Relaxed structures from a DFT study of Fe on Si's site at the Si core of the basal 30° Shockley partial in SiC (P63mc)

They can include metastable forms and reference structures, such as a clean host or a free molecule. Learned potentials proposed many of the starting structures, and made any amorphous part.

The defect in the dipole's cell (C448FeSi447, charge -2, net moment 4 μB), relaxed in r2SCAN:
896
Lattice="19.1785 -20.1684 -0.681 18.2296 20.1684 0.7312 0 0 12.3107" pbc="T T T"
Si 11.869 0.265 0.046
Si 20.817 -2.201 0.129
Si 26.224 -2.144 0.145
C 15.394 -0.331 0.086
C 17.272 -17.957 0.197
Si 20.833 -17.334 0.198
C 20.894 -5.354 0.236
Si 19.106 -4.729 0.225
C 19.047 -2.834 0.155
C 24.411 -2.792 0.184
Si 15.491 -2.22 0.192
C 15.554 -15.433 0.291
C 20.888 -15.443 0.251
Si 19.112 -14.811 0.263
C 19.141 -12.914 0.292
C 24.502 -12.928 0.312
Si 15.585 -12.29 0.328
Si 20.925 -12.29 0.291
C 15.593 -10.403 0.326
C 20.932 -10.399 0.3
Si 17.37 -9.773 0.301
Si 22.715 -9.761 0.318
C 17.361 -7.88 0.282
C 22.705 -7.862 0.31
Si 15.583 -7.262 0.298
Si 20.92 -7.243 0.278
C 15.561 -5.376 0.27
C 26.278 -5.304 0.344
Si 13.782 -4.757 0.311
Si 24.479 -4.685 0.266
C 13.741 -2.863 0.275
Si 10.25 -2.319 0.337
C 13.807 -12.9 0.369
C 10.257 -10.39 0.43
C 26.288 -10.405 0.378
Si 12.037 -9.776 0.378
Si 28.072 -9.761 0.444
C 12.033 -7.892 0.357
Si 10.254 -7.287 0.418
Si 26.286 -7.202 0.382
C 10.25 -5.414 0.422
C 28.066 -7.857 0.468
Si 8.48 -4.786 0.496
Si 29.902 -4.651 0.537
C 8.487 -2.907 0.536
C 31.681 -5.358 0.593
Si 8.668 0.247 0.592
C 3.223 -2.846 0.668
C 30.05 -2.825 0.723
Si 4.999 -2.223 0.652
Si 31.766 -2.196 0.717
C 5.075 -0.328 0.75
Si 3.325 0.311 0.779
Si 35.418 0.317 0.843
C 31.893 -0.289 0.859
Si 30.145 0.37 0.921
C 3.426 2.202 0.875
Si 7.05 2.787 0.938
C 8.848 2.114 0.989
Si 33.735 2.841 0.968
C 7.09 4.683 0.995
Si 5.303 5.338 0.964
Si 7.112 7.863 1.037
C 30.217 2.275 1.055
Si 10.698 5.298 1.121
Si 32.017 5.374 1.076
C 10.69 7.21 1.121
Si 28.484 2.972 1.155
C 28.491 4.835 1.173
Si 26.711 5.419 1.245
C 26.708 7.3 1.235
Si 12.473 7.855 1.204
Si 28.489 7.902 1.176
C 12.465 9.751 1.213
Si 24.927 10.397 1.229
C 24.93 12.28 1.224
Si 12.472 12.931 1.243
C 24.996 2.255 1.322
C 12.498 4.682 1.257
C 23.181 4.753 1.324
Si 16.078 5.349 1.327
Si 21.406 5.37 1.343
C 16.053 7.244 1.283
C 21.384 7.264 1.31
Si 17.828 7.875 1.304
Si 23.154 7.895 1.286
C 17.819 9.763 1.293
C 23.15 9.776 1.267
Si 14.249 10.392 1.26
Si 19.597 10.398 1.293
C 14.256 12.286 1.281
C 19.606 12.291 1.301
Si 17.828 12.915 1.309
Si 23.159 12.907 1.271
C 17.858 14.803 1.341
C 23.176 14.79 1.302
Si 16.081 15.439 1.34
Si 21.411 15.43 1.338
Si 25.085 0.346 1.431
C 14.34 2.189 1.421
C 19.705 2.215 1.428
Si 12.525 2.786 1.353
Si 17.92 2.836 1.426
Si 23.227 2.861 1.374
C 17.865 4.725 1.358
C 16.141 17.334 1.405
Si 17.922 17.962 1.42
C 23.341 -0.294 1.525
Si 19.809 0.319 1.532
C 18.007 19.858 1.5
C 18.057 -0.322 1.573
Si 14.453 0.298 1.599
C 19.933 -17.96 1.724
Si 18.164 -17.332 1.744
C 16.391 -2.847 1.73
C 21.719 -2.821 1.693
Si 18.149 -2.211 1.683
Si 23.498 -2.181 1.681
C 12.662 -0.353 1.693
C 18.216 -15.44 1.797
Si 16.445 -14.808 1.829
Si 21.792 -14.816 1.798
C 21.819 -12.917 1.828
Si 18.251 -12.291 1.836
Si 23.607 -12.293 1.848
C 18.26 -10.402 1.839
Si 20.039 -9.768 1.835
C 14.694 -7.881 1.846
C 20.029 -7.873 1.819
Si 18.249 -7.253 1.813
C 18.223 -5.365 1.776
C 23.578 -5.335 1.808
Si 16.442 -4.74 1.79
Si 21.784 -4.716 1.768
C 27.214 -2.722 1.793
Si 12.828 -2.235 1.806
C 16.472 -12.912 1.858
Si 12.925 -12.276 1.919
C 12.928 -10.396 1.909
C 23.609 -10.398 1.864
Si 14.703 -9.773 1.868
Si 25.395 -9.756 1.907
C 25.386 -7.85 1.91
Si 12.914 -7.268 1.883
Si 23.6 -7.226 1.852
C 12.894 -5.38 1.867
Si 11.114 -4.76 1.944
Si 27.197 -4.646 1.881
Si 9.365 -9.777 1.977
C 9.363 -7.899 1.963
Si 7.59 -7.278 2.023
Si 28.964 -7.211 2.023
C 7.599 -5.402 2.046
C 28.974 -5.319 2.039
C 11.067 -2.833 1.951
Si 5.839 -4.751 2.106
Si 7.666 -2.26 2.118
Si 29.085 -2.156 2.125
Si 32.581 -4.711 2.155
C 5.878 -2.857 2.164
Si 2.349 -2.21 2.218
C 7.828 -0.368 2.196
C 32.675 -2.82 2.253
Si 34.445 -2.201 2.281
C 2.423 -0.314 2.296
Si 0.666 0.317 2.32
Si 6.025 0.287 2.278
C 34.531 -0.303 2.377
Si 32.763 0.328 2.411
Si 27.638 0.549 2.358
C 6.126 2.174 2.445
Si 4.343 2.819 2.43
C 29.279 -0.279 2.472
C 32.851 2.224 2.51
C 4.395 4.712 2.487
Si 9.781 2.728 2.619
Si 31.097 2.872 2.582
C 9.792 4.644 2.624
C 31.131 4.763 2.628
Si 8.001 5.31 2.558
C 8.008 7.22 2.581
Si 9.793 7.853 2.649
C 27.619 2.375 2.721
Si 29.372 5.419 2.703
C 29.378 7.3 2.709
C 9.787 9.754 2.674
Si 11.569 10.398 2.742
Si 25.854 2.914 2.83
C 25.827 4.793 2.803
Si 13.396 5.33 2.798
Si 24.056 5.394 2.847
C 13.376 7.229 2.759
C 24.043 7.282 2.822
Si 15.154 7.867 2.81
Si 20.494 7.883 2.847
Si 25.819 7.901 2.78
C 15.145 9.757 2.806
C 20.487 9.769 2.831
C 25.816 9.777 2.761
Si 16.925 10.395 2.829
Si 22.263 10.401 2.811
C 11.57 12.3 2.768
C 16.934 12.289 2.843
C 22.269 12.29 2.812
Si 15.152 12.919 2.829
Si 20.496 12.914 2.84
C 11.607 2.134 2.895
C 22.354 2.23 2.932
Si 15.24 2.823 2.949
C 15.191 4.712 2.867
C 20.526 4.735 2.894
Si 18.747 5.36 2.89
C 18.721 7.254 2.85
C 15.184 14.806 2.864
C 20.52 14.8 2.872
Si 18.75 15.435 2.889
C 18.801 17.329 2.949
C 26.049 -0.248 2.992
Si 22.45 0.333 3.043
C 17.037 2.205 2.974
Si 20.579 2.845 2.953
C 15.402 -0.335 3.13
C 20.697 -0.311 3.09
Si 17.15 0.309 3.087
C 19.044 -2.834 3.236
Si 20.812 -2.2 3.209
C 17.274 -17.956 3.277
Si 20.835 -17.335 3.274
C 20.889 -15.443 3.328
Si 19.113 -14.811 3.34
C 15.562 -5.377 3.344
C 20.892 -5.355 3.314
Si 19.105 -4.729 3.304
Si 24.482 -4.688 3.342
C 13.741 -2.868 3.332
C 24.444 -2.787 3.251
Si 15.49 -2.223 3.256
Si 26.246 -2.122 3.259
Si 11.792 0.254 3.294
C 15.556 -15.432 3.371
C 13.809 -12.899 3.448
C 19.142 -12.914 3.37
C 24.5 -12.925 3.389
Si 15.586 -12.289 3.405
Si 20.925 -12.29 3.368
C 15.593 -10.403 3.401
C 20.932 -10.4 3.377
Si 17.37 -9.773 3.378
Si 22.715 -9.763 3.396
C 12.033 -7.892 3.434
C 17.361 -7.88 3.358
C 22.703 -7.864 3.387
Si 15.583 -7.262 3.375
Si 20.919 -7.244 3.356
C 26.281 -5.299 3.419
Si 13.783 -4.759 3.383
C 10.257 -10.389 3.508
C 26.288 -10.406 3.456
Si 12.037 -9.776 3.454
Si 28.071 -9.763 3.522
C 28.066 -7.858 3.545
Si 10.253 -7.289 3.487
Si 26.286 -7.205 3.457
C 10.248 -5.417 3.492
Si 8.477 -4.792 3.585
Si 29.889 -4.684 3.612
C 8.475 -2.918 3.646
Si 10.229 -2.317 3.598
C 31.673 -5.346 3.671
C 3.225 -2.845 3.739
C 29.937 -2.792 3.711
Si 5.001 -2.222 3.721
Si 31.751 -2.188 3.781
C 5.085 -0.328 3.793
Si 3.329 0.311 3.836
Si 8.594 0.262 3.841
C 31.865 -0.29 3.946
Si 35.423 0.319 3.924
C 3.429 2.201 3.949
Si 30.101 0.351 4.016
Si 7.036 2.803 4.023
Si 33.739 2.843 4.049
Si 5.299 5.343 4.042
C 8.813 2.137 4.085
C 30.209 2.247 4.124
C 7.082 4.694 4.074
Si 7.112 7.862 4.114
C 10.218 -0.508 4.16
Si 28.476 2.924 4.241
Si 10.7 5.298 4.195
Si 32.02 5.377 4.157
C 10.691 7.21 4.197
C 12.503 4.687 4.329
C 28.488 4.806 4.254
Si 26.714 5.412 4.323
C 26.71 7.295 4.313
Si 12.473 7.855 4.281
Si 28.488 7.904 4.255
C 12.465 9.752 4.291
C 23.151 9.776 4.345
Si 14.248 10.393 4.337
Si 24.927 10.398 4.307
C 24.931 12.281 4.301
Si 12.469 12.932 4.321
Si 23.16 12.908 4.346
C 24.997 2.26 4.394
Si 12.538 2.796 4.425
Si 23.227 2.862 4.448
C 17.864 4.724 4.436
C 23.182 4.753 4.401
Si 16.077 5.348 4.405
Si 21.406 5.371 4.42
C 16.052 7.243 4.361
C 21.384 7.264 4.388
Si 17.828 7.875 4.382
Si 23.155 7.894 4.363
C 17.819 9.764 4.37
Si 19.597 10.398 4.371
C 14.254 12.291 4.358
C 19.606 12.291 4.379
Si 17.828 12.915 4.387
C 17.858 14.803 4.419
C 23.177 14.791 4.375
Si 16.082 15.44 4.418
Si 21.411 15.43 4.413
Si 25.117 0.362 4.498
C 14.357 2.19 4.494
C 19.701 2.215 4.506
Si 17.916 2.834 4.505
C 16.151 17.333 4.49
Si 17.929 17.962 4.502
C 23.359 -0.29 4.584
Si 19.797 0.318 4.611
C 18.009 19.859 4.581
C 12.847 -0.368 4.75
C 18.038 -0.321 4.653
Si 14.537 0.297 4.661
C 19.937 -17.961 4.802
Si 18.167 -17.332 4.823
Si 21.784 -4.717 4.843
C 16.378 -2.843 4.808
C 21.728 -2.821 4.763
Si 18.139 -2.21 4.76
Si 23.508 -2.177 4.752
C 18.218 -15.44 4.876
Si 16.446 -14.808 4.908
Si 21.789 -14.812 4.877
C 16.472 -12.912 4.936
C 21.817 -12.915 4.906
Si 18.252 -12.291 4.914
Si 23.606 -12.294 4.926
C 18.259 -10.402 4.917
C 23.609 -10.399 4.942
Si 14.708 -9.778 4.945
Si 20.039 -9.769 4.913
C 14.705 -7.894 4.924
C 20.027 -7.874 4.897
Si 18.246 -7.253 4.891
Si 23.598 -7.23 4.927
C 12.927 -5.419 4.944
C 18.219 -5.365 4.854
C 23.578 -5.337 4.881
Si 16.436 -4.738 4.868
C 27.193 -2.731 4.883
Si 12.873 -2.262 4.88
Si 12.925 -12.275 4.996
C 12.929 -10.395 4.986
Si 25.394 -9.758 4.984
C 9.366 -7.891 5.042
C 25.386 -7.851 4.986
Si 12.931 -7.288 4.961
Si 11.154 -4.839 5.018
Si 27.188 -4.655 4.968
C 11.167 -3.009 5.02
Si 9.366 -9.773 5.056
Si 7.589 -7.28 5.103
Si 28.962 -7.219 5.103
C 7.591 -5.406 5.126
C 28.972 -5.323 5.117
Si 5.83 -4.757 5.184
Si 32.579 -4.718 5.237
C 5.846 -2.871 5.244
Si 7.603 -2.252 5.2
Si 29.026 -2.147 5.224
C 32.643 -2.827 5.313
Si 2.358 -2.21 5.296
C 7.616 -0.358 5.296
Si 34.435 -2.204 5.351
C 2.442 -0.314 5.373
C 34.531 -0.306 5.449
Si 0.676 0.316 5.398
Si 5.929 0.302 5.369
C 29.164 -0.259 5.53
Si 32.769 0.325 5.484
C 6.102 2.187 5.525
Si 4.333 2.831 5.511
C 32.851 2.22 5.584
C 4.389 4.719 5.565
Si 8.003 5.311 5.634
Si 9.8 2.74 5.686
Si 31.095 2.859 5.654
C 9.797 4.651 5.701
C 31.13 4.754 5.7
C 8.008 7.219 5.659
Si 9.793 7.851 5.726
C 27.591 2.371 5.791
Si 29.373 5.417 5.773
C 13.374 7.227 5.837
C 29.379 7.297 5.783
C 9.788 9.752 5.751
C 25.817 9.779 5.838
Si 11.569 10.397 5.819
C 11.569 12.3 5.846
C 10.245 -0.516 5.9
Si 25.839 2.922 5.905
C 15.189 4.711 5.947
C 25.822 4.797 5.882
Si 13.393 5.326 5.879
Si 24.053 5.397 5.925
C 18.722 7.254 5.927
C 24.042 7.284 5.9
Si 15.154 7.866 5.887
Si 20.495 7.883 5.924
Si 25.819 7.901 5.857
C 15.144 9.757 5.883
C 20.487 9.769 5.908
Si 16.925 10.395 5.906
Si 22.263 10.401 5.888
C 16.933 12.29 5.92
C 22.271 12.291 5.89
Si 15.151 12.918 5.908
Si 20.497 12.914 5.918
C 15.182 14.807 5.94
C 20.523 14.801 5.949
C 25.945 -0.287 6.047
C 11.638 2.153 5.955
C 22.357 2.229 6.008
Si 15.236 2.822 6.03
Si 20.58 2.844 6.029
C 20.528 4.735 5.971
Si 18.747 5.359 5.967
Si 18.752 15.436 5.967
C 18.81 17.33 6.028
Si 22.457 0.332 6.111
C 17.034 2.205 6.057
C 15.394 -0.331 6.241
C 20.702 -0.312 6.161
Si 11.869 0.265 6.201
Si 17.146 0.31 6.185
Si 27.592 0.547 6.155
C 19.043 -2.835 6.307
C 24.422 -2.803 6.328
Si 15.49 -2.22 6.347
Si 20.811 -2.202 6.28
Si 26.212 -2.146 6.348
C 17.272 -17.957 6.353
Si 20.834 -17.334 6.354
C 15.554 -15.435 6.447
C 20.888 -15.443 6.406
Si 19.113 -14.811 6.419
C 19.142 -12.914 6.448
Si 20.925 -12.291 6.446
C 17.361 -7.88 6.437
Si 20.919 -7.245 6.432
C 15.561 -5.376 6.425
C 20.891 -5.356 6.389
Si 19.104 -4.73 6.379
Si 24.472 -4.698 6.421
C 13.74 -2.863 6.43
C 13.808 -12.901 6.524
C 24.501 -12.929 6.467
Si 15.585 -12.29 6.483
C 15.593 -10.403 6.481
C 20.931 -10.4 6.455
C 26.287 -10.409 6.532
Si 12.037 -9.776 6.533
Si 17.37 -9.773 6.457
Si 22.714 -9.763 6.473
C 12.033 -7.892 6.512
C 22.703 -7.865 6.463
Si 15.583 -7.262 6.453
Si 26.283 -7.212 6.536
C 26.274 -5.306 6.496
Si 13.782 -4.757 6.466
Si 10.25 -2.319 6.492
C 10.257 -10.391 6.585
Si 28.07 -9.768 6.599
C 28.063 -7.865 6.62
Si 10.254 -7.287 6.574
C 10.25 -5.414 6.577
Si 8.48 -4.786 6.652
Si 29.887 -4.693 6.694
C 8.488 -2.907 6.691
C 29.93 -2.801 6.744
Si 8.668 0.247 6.747
C 31.673 -5.351 6.751
C 3.225 -2.846 6.824
Si 5 -2.223 6.807
Si 31.747 -2.201 6.86
C 5.076 -0.328 6.905
Si 3.326 0.311 6.935
C 31.88 -0.301 7.005
Si 35.418 0.317 7.002
C 3.427 2.202 7.03
Si 30.136 0.333 7.092
C 8.848 2.114 7.144
Si 7.05 2.787 7.093
Si 33.736 2.839 7.128
C 7.09 4.683 7.15
Si 5.303 5.338 7.119
C 30.204 2.241 7.193
Si 32.018 5.373 7.233
Si 7.112 7.861 7.192
Si 28.48 2.96 7.313
C 28.491 4.824 7.327
Si 10.698 5.298 7.276
C 10.69 7.209 7.276
Si 28.489 7.901 7.332
C 12.498 4.682 7.413
Si 26.712 5.414 7.401
C 16.053 7.244 7.437
C 26.709 7.296 7.39
Si 12.473 7.855 7.359
Si 23.155 7.894 7.441
C 12.465 9.751 7.368
C 17.819 9.763 7.447
C 23.15 9.775 7.422
Si 14.248 10.392 7.416
Si 19.597 10.398 7.448
Si 24.927 10.397 7.385
C 14.254 12.289 7.436
C 24.93 12.279 7.38
Si 12.469 12.929 7.403
Si 23.16 12.907 7.426
C 24.995 2.251 7.474
Si 12.525 2.786 7.508
Si 23.226 2.86 7.528
C 17.865 4.725 7.513
C 23.182 4.752 7.479
Si 16.078 5.349 7.482
Si 21.406 5.37 7.499
C 21.384 7.263 7.465
Si 17.828 7.875 7.459
C 19.606 12.291 7.455
Si 17.828 12.915 7.464
C 17.857 14.803 7.495
C 23.177 14.79 7.457
Si 16.081 15.439 7.496
Si 21.411 15.43 7.494
Si 25.074 0.344 7.594
C 14.34 2.188 7.577
C 19.705 2.215 7.583
Si 17.919 2.835 7.582
C 16.146 17.333 7.558
Si 17.926 17.962 7.575
C 18.057 -0.322 7.728
C 23.334 -0.299 7.674
Si 19.808 0.318 7.688
C 18.006 19.858 7.655
C 21.709 -2.825 7.835
Si 18.149 -2.211 7.837
Si 23.484 -2.188 7.829
C 12.663 -0.353 7.849
Si 14.453 0.298 7.755
C 19.933 -17.96 7.879
Si 18.164 -17.332 7.9
C 18.223 -5.365 7.932
Si 16.442 -4.74 7.946
Si 21.78 -4.719 7.92
C 16.39 -2.847 7.885
C 18.217 -15.44 7.953
Si 16.445 -14.808 7.985
Si 21.792 -14.816 7.954
C 16.472 -12.913 8.013
C 21.818 -12.918 7.983
Si 18.252 -12.291 7.991
Si 23.606 -12.294 8.004
C 18.26 -10.402 7.994
C 23.608 -10.401 8.019
Si 14.703 -9.773 8.023
Si 20.039 -9.768 7.991
C 14.694 -7.881 8.002
C 20.029 -7.873 7.975
Si 12.914 -7.268 8.039
Si 18.249 -7.253 7.969
Si 23.598 -7.232 8.006
C 12.894 -5.38 8.022
C 23.573 -5.341 7.959
Si 27.187 -4.66 8.047
C 27.191 -2.732 7.952
Si 12.828 -2.235 7.962
Si 12.925 -12.278 8.073
C 12.928 -10.397 8.064
Si 9.365 -9.777 8.132
Si 25.393 -9.761 8.061
C 9.363 -7.899 8.118
C 25.383 -7.859 8.061
Si 11.114 -4.76 8.099
C 11.067 -2.833 8.106
Si 7.59 -7.278 8.178
Si 28.96 -7.225 8.179
C 7.599 -5.402 8.201
C 28.966 -5.34 8.186
Si 5.839 -4.751 8.261
Si 32.581 -4.719 8.321
C 5.879 -2.857 8.32
Si 7.666 -2.26 8.273
Si 29.066 -2.183 8.323
C 32.658 -2.828 8.385
Si 2.349 -2.21 8.373
Si 34.434 -2.205 8.425
C 7.828 -0.368 8.351
Si 6.026 0.286 8.434
C 2.422 -0.315 8.451
C 34.523 -0.307 8.528
Si 0.666 0.316 8.476
Si 27.636 0.529 8.52
C 29.272 -0.303 8.634
Si 32.751 0.317 8.577
C 6.126 2.173 8.6
Si 4.343 2.819 8.586
C 4.395 4.711 8.643
C 32.846 2.216 8.66
Si 31.089 2.855 8.737
Si 8.001 5.31 8.713
C 8.008 7.219 8.737
Si 9.781 2.727 8.774
C 9.792 4.644 8.779
C 31.129 4.754 8.775
Si 9.793 7.851 8.805
C 9.787 9.751 8.829
C 27.618 2.36 8.874
Si 29.372 5.413 8.858
C 13.376 7.229 8.914
C 29.378 7.296 8.863
Si 25.819 7.9 8.935
C 25.816 9.776 8.916
Si 11.569 10.395 8.897
C 11.57 12.294 8.924
Si 25.854 2.909 8.987
C 15.191 4.712 9.022
C 20.527 4.735 9.049
C 25.828 4.789 8.957
Si 13.396 5.329 8.954
Si 18.747 5.359 9.045
Si 24.057 5.393 9.003
C 18.721 7.254 9.005
C 24.043 7.281 8.978
Si 15.155 7.866 8.964
Si 20.494 7.883 9.002
C 15.146 9.755 8.96
C 20.487 9.769 8.985
Si 16.926 10.394 8.984
Si 22.263 10.401 8.966
C 16.935 12.288 8.997
C 22.269 12.289 8.967
Si 15.153 12.916 8.987
Si 20.496 12.914 8.995
C 15.185 14.804 9.017
C 20.52 14.8 9.026
Si 18.75 15.435 9.045
C 26.037 -0.256 9.137
C 11.607 2.134 9.051
C 17.037 2.205 9.13
C 22.355 2.229 9.086
Si 15.24 2.823 9.104
Si 20.579 2.844 9.108
C 18.802 17.329 9.104
C 20.696 -0.312 9.245
Si 17.151 0.309 9.242
Si 22.449 0.33 9.2
C 15.403 -0.335 9.285
C 17.271 -17.958 9.43
Si 20.835 -17.335 9.429
C 19.044 -2.835 9.39
C 24.399 -2.793 9.381
Si 15.491 -2.224 9.412
Si 20.812 -2.202 9.362
Si 26.2 -2.149 9.421
Si 11.792 0.254 9.45
C 15.554 -15.434 9.523
C 20.889 -15.444 9.484
Si 19.112 -14.811 9.496
C 19.141 -12.915 9.525
C 24.499 -12.926 9.545
Si 20.925 -12.29 9.524
C 20.932 -10.4 9.533
Si 17.37 -9.773 9.534
C 17.362 -7.88 9.513
C 22.704 -7.865 9.543
Si 15.584 -7.262 9.53
Si 20.92 -7.244 9.512
C 15.562 -5.377 9.5
C 20.893 -5.355 9.47
Si 13.784 -4.759 9.539
Si 19.105 -4.729 9.459
Si 24.477 -4.69 9.493
C 13.742 -2.868 9.487
C 13.808 -12.901 9.601
Si 15.585 -12.29 9.559
C 15.593 -10.403 9.556
C 26.287 -10.407 9.611
Si 12.037 -9.776 9.609
Si 22.715 -9.763 9.552
C 12.034 -7.893 9.589
Si 10.253 -7.289 9.642
Si 26.283 -7.212 9.609
C 10.248 -5.417 9.648
C 26.27 -5.324 9.563
C 10.257 -10.389 9.663
Si 28.071 -9.764 9.679
C 28.065 -7.862 9.701
Si 8.477 -4.792 9.741
C 30 -2.884 9.733
C 31.688 -5.375 9.83
Si 29.904 -4.701 9.757
C 8.475 -2.918 9.802
Si 10.229 -2.317 9.753
C 3.224 -2.845 9.895
Si 5 -2.223 9.876
Si 31.714 -2.21 9.933
C 5.085 -0.328 9.948
Si 3.329 0.311 9.992
Si 8.594 0.262 9.997
C 31.857 -0.305 10.102
Si 35.419 0.316 10.078
C 3.429 2.201 10.105
Si 30.082 0.313 10.219
C 8.813 2.137 10.24
Si 7.036 2.803 10.178
Si 33.735 2.84 10.202
C 7.082 4.693 10.229
Si 5.299 5.343 10.198
C 10.218 -0.508 10.315
C 30.211 2.244 10.268
Si 32.017 5.372 10.308
Si 7.111 7.862 10.27
Si 28.479 2.914 10.401
C 28.486 4.803 10.407
Si 10.7 5.298 10.35
C 10.691 7.209 10.353
Si 12.473 7.854 10.436
Si 28.488 7.903 10.41
C 12.466 9.75 10.446
C 12.503 4.686 10.484
Si 26.714 5.41 10.479
C 16.052 7.243 10.516
C 21.384 7.264 10.543
C 26.71 7.295 10.468
Si 17.828 7.875 10.537
Si 23.154 7.895 10.518
C 17.819 9.763 10.525
C 23.15 9.776 10.499
Si 14.25 10.388 10.493
Si 19.597 10.398 10.526
Si 24.927 10.398 10.462
C 14.26 12.281 10.514
C 19.606 12.29 10.534
C 24.93 12.281 10.456
Si 12.476 12.921 10.481
Si 17.828 12.915 10.542
Si 23.159 12.907 10.502
C 23.176 14.791 10.53
C 14.357 2.19 10.649
C 24.997 2.262 10.55
Si 12.538 2.796 10.58
Si 23.228 2.861 10.604
C 17.864 4.723 10.592
C 23.181 4.754 10.556
Si 16.077 5.347 10.56
Si 21.406 5.371 10.575
C 17.858 14.802 10.574
Si 16.081 15.438 10.573
Si 21.411 15.43 10.569
C 16.143 17.331 10.637
C 23.36 -0.289 10.738
Si 25.121 0.362 10.654
C 19.703 2.214 10.662
Si 17.917 2.833 10.66
Si 17.922 17.961 10.654
C 18.006 19.858 10.734
C 18.04 -0.321 10.809
Si 14.537 0.297 10.817
Si 19.799 0.317 10.768
C 21.723 -2.82 10.919
Si 18.142 -2.21 10.917
Si 23.505 -2.18 10.907
C 12.847 -0.368 10.905
C 19.935 -17.961 10.956
Si 18.165 -17.333 10.977
C 18.217 -15.44 11.03
Si 21.789 -14.812 11.032
Si 18.247 -7.253 11.047
C 18.22 -5.364 11.01
C 23.58 -5.335 11.039
Si 16.437 -4.738 11.024
Si 21.787 -4.715 11
C 16.38 -2.843 10.964
C 27.029 -2.783 10.965
Si 12.874 -2.262 11.036
Si 16.444 -14.808 11.062
C 16.471 -12.912 11.091
C 21.817 -12.915 11.061
Si 12.925 -12.277 11.15
Si 18.251 -12.291 11.069
Si 23.606 -12.293 11.082
C 12.929 -10.396 11.141
C 18.259 -10.402 11.072
C 23.609 -10.399 11.098
Si 14.708 -9.778 11.101
Si 20.039 -9.768 11.069
Si 25.395 -9.757 11.141
C 14.706 -7.894 11.079
C 20.028 -7.873 11.053
C 25.386 -7.851 11.143
Si 12.931 -7.288 11.116
Si 23.601 -7.226 11.084
C 12.928 -5.419 11.099
Si 27.172 -4.63 11.106
Si 9.366 -9.773 11.21
C 9.366 -7.891 11.197
Si 11.155 -4.839 11.173
C 11.168 -3.009 11.175
Si 7.589 -7.28 11.258
Si 28.963 -7.205 11.26
C 7.591 -5.406 11.281
C 28.971 -5.314 11.27
Si 5.829 -4.757 11.34
Si 32.58 -4.723 11.392
C 5.846 -2.871 11.399
Si 7.602 -2.252 11.355
Fe 28.992 -2.159 11.387
C 32.647 -2.833 11.465
Si 2.355 -2.21 11.451
Si 34.426 -2.206 11.501
C 7.616 -0.358 11.451
C 2.441 -0.314 11.527
Si 5.929 0.302 11.525
C 34.531 -0.308 11.603
Si 0.674 0.315 11.552
Si 32.764 0.319 11.638
C 29.187 -0.137 11.747
C 6.102 2.187 11.68
C 32.85 2.22 11.737
Si 4.333 2.831 11.666
C 4.389 4.719 11.721
Si 9.8 2.741 11.842
Si 31.092 2.86 11.804
Si 8.003 5.311 11.79
C 8.008 7.22 11.815
C 9.797 4.651 11.856
C 31.13 4.758 11.853
Si 29.372 5.417 11.925
C 29.378 7.299 11.937
Si 9.793 7.851 11.883
C 9.787 9.751 11.908
C 27.582 2.392 11.954
C 25.817 4.805 12.037
Si 13.394 5.326 12.035
C 13.374 7.227 11.993
Si 15.154 7.865 12.043
Si 25.818 7.901 12.012
C 15.146 9.754 12.039
C 25.816 9.779 11.993
Si 11.568 10.397 11.976
Si 22.263 10.401 12.043
C 11.569 12.296 12.002
C 22.271 12.291 12.045
C 10.245 -0.516 12.055
C 11.638 2.153 12.11
Si 25.838 2.93 12.063
C 15.19 4.711 12.103
C 20.528 4.735 12.126
Si 18.748 5.359 12.122
Si 24.051 5.4 12.08
C 18.722 7.254 12.083
C 24.04 7.287 12.055
Si 20.495 7.883 12.079
C 20.487 9.769 12.063
Si 16.925 10.394 12.062
C 16.936 12.288 12.076
Si 15.153 12.916 12.063
Si 20.497 12.914 12.073
C 15.187 14.803 12.096
C 20.522 14.801 12.104
Si 18.751 15.436 12.122
C 25.952 -0.275 12.199
C 17.035 2.205 12.212
C 22.359 2.229 12.164
Si 15.237 2.822 12.185
Si 20.582 2.844 12.185
C 18.805 17.33 12.182
C 20.705 -0.311 12.318
Si 17.146 0.31 12.34
Si 22.463 0.331 12.267
Si 27.607 0.559 12.316
